{"formula": "(101)-oriented α-cristobalite SiO2 with 4.9 single surface silanol groups per square nanometer", "case": "etch step (*O)3Si(CH3) + H2O(g) → (*O)2Si(CH3)(OH) + *OH (H2O breaking the Si-O back bond), 1.63 nm² surface cell", "xc": "HSE06-D3(BJ)//r²SCAN+rVV10", "theoretical gap of the thin slab with its surface states (before the step) [eV]": 7.56, "highest occupied level of the slab (before the step, relative to vacuum) [eV]": -8.83, "lowest unoccupied level of the slab (before the step, relative to vacuum) [eV]": -1.27, "theoretical gap of the thin slab with its surface states (at the transition state) [eV]": 7.17, "theoretical gap of the thin slab with its surface states (with the products adsorbed) [eV]": 7.45}
{"formula": "(0001)-oriented β-Si3N4 capped with F and NH at respective areal densities of 6.0 and 6.0 per nm²", "case": "etch step (*N)2(*NH)SiF + CHF3(g) → (*N)2SiF2···*NH(CHF2) (CHF3 adding across the Si-N back bond (to *NH)), 1.50 nm² surface cell", "xc": "HSE06-D3(BJ)//r²SCAN+rVV10", "remark": "one edge is a state of the slab's back", "theoretical gap of the thin slab with its surface states (before the step) [eV]": 4.98, "highest occupied level of the slab (before the step, relative to vacuum) [eV]": -6.93, "lowest unoccupied level of the slab (before the step, relative to vacuum) [eV]": -1.95, "theoretical gap of the thin slab with its surface states (at the transition state) [eV]": 2.87, "theoretical gap of the thin slab with its surface states (with the products adsorbed) [eV]": 4.99}